Calculated properties

formula & symmetry & method & result \\
\hline
GaLa$_{2}$Pt$_{3}$Zn$_{4}$ & P-4m2, no. 115 & r2SCAN meta-GGA & ħω_p (intraband, unscreened) 4.46 eV; minimum unscreened plasma energy over polarizations 2.83 eV; lowest plasmon excitation energy 13.19 eV; quasi-static Q$_{LSPR}$ (−ε$_{1}$/ε$_{2}$) at 633 nm 0.47; solar absorptance of an opaque sample 37 %; visible light transmittance of a 10 nm film 33 % \\
CaGaGeZn$_{2}$ & Imm2, no. 44 & r2SCAN meta-GGA & ħω_p (intraband, unscreened) 4.87 eV; minimum unscreened plasma energy over polarizations 2.91 eV; lowest plasmon excitation energy 13.59 eV; solar absorptance of an opaque sample 43 %; visible light transmittance of a 10 nm film 17 %; width of the photon-energy range with hyperbolic dispersion 0.58 eV \\